Computed values

crystal & symmetry & system & method & carbon-13 contact hyperfine coupling [MHz] & axial component b of the carbon-13 hyperfine tensor (A∥ = a + 2b) [MHz] & spin density integrated over the atom's Voronoi cell [electrons] & atomic s spin population ρ$_s$ (PAW sphere) [electrons] & p-orbital spin population in the atom's PAW sphere [electrons] \\
\hline
4H-SiC & P63mc & vacancy of C next to a vacancy of C, 4H polytype, charge +1, spin 1/2, on the hexagonal site of C and the quasi-cubic site of C, about Cs symmetry, nucleus: C with 4 Si at 1.87 to 2.03 Å, 3.43 Å from the atom with the most spin, mean of 2 alike & DFT-HSE06 & 33.7 & 4.51 & 0.046 & 0.005 & 0.025 \\